{"formula": "Al2Sc", "sg": "Fd-3m", "case": "free-standing 1.19 nm diameter [110] nanowire, 33 atoms per repeat, as Al22Sc11, 300 K, current along the wire", "xc": "r2SCAN meta-GGA", "remark": "not checked against measurements; magnetic here, unlike the bulk, perhaps spuriously", "ballistic conductance [G₀]": 3.26, "ballistic conductance per cross-sectional area [×10¹⁵ S/m²]": 0.227, "ratio to the bulk's ballistic conductance per area": 0.417, "ratio to the bulk's conductivity (at the same constant relaxation time)": 0.203, "share of the ballistic conductance in the majority spin channel [%]": 53}
{"formula": "cubic tantalum nitride", "sg": "Fm3̄m, #225", "case": "free-standing [100] NW (diameter 0.43 nm), 6-atom Ta₃N₃ repeat unit, axial transport at 300 K", "xc": "r2SCAN meta-GGA", "remark": "not checked against measurements", "ballistic conductance [G₀]": 2.20, "ballistic conductance per cross-sectional area [×10¹⁵ S/m²]": 1.17, "ratio to the bulk's ballistic conductance per area": 0.790, "ratio to the bulk's conductivity (at the same constant relaxation time)": 0.496}
{"formula": "Cu2Al3", "sg": "P-3m1", "case": "free-standing 0.74 nm diameter [10-10] nanowire, 21 atoms per repeat, as Al13Cu8, 300 K, current along the wire", "xc": "PBEsol on rescaled r²SCAN geometries", "remark": "not checked against measurements; partly reconstructed from the ideal cut", "ballistic conductance [G₀]": 2.96, "ballistic conductance per cross-sectional area [×10¹⁵ S/m²]": 0.535, "ratio to the bulk's ballistic conductance per area": 0.905, "ratio to the bulk's conductivity (at the same constant relaxation time)": 0.438}
{"formula": "cubic nickel", "sg": "Fm3̄m, #225", "case": "free-standing [100] NW (diameter 0.48 nm), 6 atoms/cell, 300 K, I ∥ wire axis", "xc": "r²SCAN on rescaled PBEsol geometries", "remark": "not checked against measurements", "ballistic conductance (Fermi level shifted by -0.2 eV) [G₀]": 3.43, "ballistic conductance (Fermi level shifted by -0.1 eV) [G₀]": 3.08, "ballistic conductance (Fermi level shifted by +0.1 eV) [G₀]": 2.97, "ballistic conductance (Fermi level shifted by +0.2 eV) [G₀]": 3.00}
{"formula": "orthorhombic Ru₂Si", "sg": "Pnma, #62", "case": "free-standing [010] NW (diameter 0.93 nm), 21-atom Ru₁₄Si₇ repeat unit, axial transport at 300 K", "xc": "PBEsol on rescaled r²SCAN geometries", "remark": "not checked against measurements; functionals differ widely on its moments", "ballistic conductance (Fermi level shifted by -0.2 eV) [G₀]": 5.29, "ballistic conductance (Fermi level shifted by -0.1 eV) [G₀]": 4.55, "ballistic conductance (Fermi level shifted by +0.1 eV) [G₀]": 4.39, "ballistic conductance (Fermi level shifted by +0.2 eV) [G₀]": 4.12}
{"formula": "Co", "sg": "Fm-3m", "case": "free-standing 1.27 nm diameter [110] nanowire, 30 atoms per repeat, 300 K, current along the wire", "xc": "r²SCAN on rescaled PBEsol geometries", "remark": "not checked against measurements", "ballistic conductance [G₀]": 20.3, "ballistic conductance per cross-sectional area [×10¹⁵ S/m²]": 1.20, "ratio to the bulk's ballistic conductance per area": 0.927, "ratio to the bulk's conductivity (at the same constant relaxation time)": 0.869, "share of the ballistic conductance in the majority spin channel [%]": 51}
{"formula": "Os2Al3", "sg": "I4/mmm", "case": "free-standing 0.99 nm diameter [110] nanowire, 25 atoms per repeat, as Al15Os10, 300 K, current along the wire", "xc": "PBEsol on rescaled r²SCAN geometries", "remark": "not checked against measurements; partly reconstructed from the ideal cut; functionals differ widely on its moments", "ballistic conductance [G₀]": 3.59, "ballistic conductance per cross-sectional area [×10¹⁵ S/m²]": 0.358, "ratio to the bulk's ballistic conductance per area": 0.619, "ratio to the bulk's conductivity (at the same constant relaxation time)": 0.231}
{"formula": "trigonal ditantalum nitride", "sg": "P3̄m1, #164", "case": "free-standing [101̄0] NW (diameter 0.82 nm), 21-atom Ta₁₄N₇ repeat unit, axial transport at 300 K", "xc": "PBEsol on rescaled r²SCAN geometries", "remark": "not checked against measurements", "ballistic conductance (Fermi level shifted by -0.2 eV) [G₀]": 0.777, "ballistic conductance (Fermi level shifted by -0.1 eV) [G₀]": 1.65, "ballistic conductance (Fermi level shifted by +0.1 eV) [G₀]": 2.17, "ballistic conductance (Fermi level shifted by +0.2 eV) [G₀]": 2.57}
{"formula": "cubic tantalum carbide", "sg": "Fm3̄m, #225", "case": "free-standing [100] NW (diameter 0.62 nm), 12-atom Ta₆C₆ repeat unit, axial transport at 300 K", "xc": "r2SCAN meta-GGA", "remark": "not checked against measurements", "ballistic conductance [G₀]": 3.87, "ballistic conductance per cross-sectional area [×10¹⁵ S/m²]": 1.00, "ratio to the bulk's ballistic conductance per area": 1.07, "ratio to the bulk's conductivity (at the same constant relaxation time)": 0.683}
{"formula": "Mo3Si", "sg": "Pm-3n", "case": "free-standing 0.43 nm diameter [110] nanowire, 7 atoms per repeat, as Mo5Si2, 300 K, current along the wire", "xc": "PBEsol + non-self-consistent spin-orbit coupling on rescaled r²SCAN geometries", "remark": "not checked against measurements; functionals differ widely on its moments", "ballistic conductance (Fermi level shifted by -0.2 eV) [G₀]": 0.0557, "ballistic conductance (Fermi level shifted by -0.1 eV) [G₀]": 0.0012, "ballistic conductance (Fermi level shifted by +0.1 eV) [G₀]": 0.0016, "ballistic conductance (Fermi level shifted by +0.2 eV) [G₀]": 0.0697}
{"formula": "Ni2Al3", "sg": "P-3m1", "case": "free-standing 0.61 nm diameter [10-10] nanowire, 15 atoms per repeat, as Al9Ni6, 300 K, current along the wire", "xc": "RPBE on rescaled r²SCAN geometries", "remark": "not checked against measurements; very sensitive to the Fermi level", "ballistic conductance (Fermi level shifted by -0.2 eV) [G₀]": 4.04, "ballistic conductance (Fermi level shifted by -0.1 eV) [G₀]": 2.68, "ballistic conductance (Fermi level shifted by +0.1 eV) [G₀]": 3.60, "ballistic conductance (Fermi level shifted by +0.2 eV) [G₀]": 3.39}
{"formula": "Nb3Al", "sg": "Pm-3n", "case": "free-standing 0.42 nm diameter [100] nanowire, 4 atoms per repeat, as AlNb3, 300 K, current along the wire", "xc": "RPBE on rescaled r²SCAN geometries", "remark": "not checked against measurements", "ballistic conductance (Fermi level shifted by -0.2 eV) [G₀]": 0.969, "ballistic conductance (Fermi level shifted by -0.1 eV) [G₀]": 0.0382, "ballistic conductance (Fermi level shifted by +0.1 eV) [G₀]": 0.0407, "ballistic conductance (Fermi level shifted by +0.2 eV) [G₀]": 0.983}
{"formula": "orthorhombic nickel monosilicide", "sg": "Pnma, #62", "case": "free-standing [001] NW (diameter 1.51 nm), 84-atom Ni₄₂Si₄₂ repeat unit, axial transport at 300 K", "xc": "r2SCAN meta-GGA", "remark": "not checked against measurements; partly reconstructed from the ideal cut", "ballistic conductance [G₀]": 4.80, "ballistic conductance per cross-sectional area [×10¹⁵ S/m²]": 0.207, "ratio to the bulk's ballistic conductance per area": 0.412, "ratio to the bulk's conductivity (at the same constant relaxation time)": 0.102}
{"formula": "tetragonal zirconium trialuminide", "sg": "I4/mmm, #139", "case": "free-standing [100] NW (diameter 0.94 nm), Strukturbericht D0₂₃, 16 atoms per translational repeat, stoichiometry Al₁₂Zr₄, at 300 K, longitudinal current", "xc": "PBEsol + non-self-consistent spin-orbit coupling on rescaled r²SCAN geometries", "remark": "not checked against measurements; its moments gain little, and may vanish with more k-points; run without spin, though it may be magnetic", "ballistic conductance [G₀]": 6.00, "ballistic conductance per cross-sectional area [×10¹⁵ S/m²]": 0.679, "ratio to the bulk's ballistic conductance per area": 1.54, "ratio to the bulk's conductivity (at the same constant relaxation time)": 0.618}
{"formula": "tetragonal ditantalum silicide", "sg": "I4/mcm, #140", "case": "free-standing [001] NW (diameter 0.49 nm), 6-atom Ta₄Si₂ repeat unit, axial transport at 300 K", "xc": "PBEsol on rescaled r²SCAN geometries", "remark": "not checked against measurements; run without spin, though it may be magnetic", "ballistic conductance (Fermi level shifted by -0.2 eV) [G₀]": 2.57, "ballistic conductance (Fermi level shifted by -0.1 eV) [G₀]": 2.81, "ballistic conductance (Fermi level shifted by +0.1 eV) [G₀]": 1.07, "ballistic conductance (Fermi level shifted by +0.2 eV) [G₀]": 2.44}
{"formula": "cubic nickel monoaluminide", "sg": "Pm3̄m, #221", "case": "free-standing [111] NW (diameter 1.92 nm), 122-atom Al₆₁Ni₆₁ repeat unit, axial transport at 300 K", "xc": "PBEsol on rescaled r²SCAN geometries", "remark": "not checked against measurements", "ballistic conductance [G₀]": 29.1, "ballistic conductance per cross-sectional area [×10¹⁵ S/m²]": 0.782, "ratio to the bulk's ballistic conductance per area": 0.722, "ratio to the bulk's conductivity (at the same constant relaxation time)": 0.467}